Simulation summary

ferruccite (sodium tetrafluoroborate), (0 0 1)-oriented surface, 3.5 Å film
functional: DFT-PBE
VBM depth below vacuum: 9.04 eV

LiSi2N3(1 1 0) (No. 36), 13.8 Å film
functional: HSE06@PBE
VBM depth below vacuum: 6.44 eV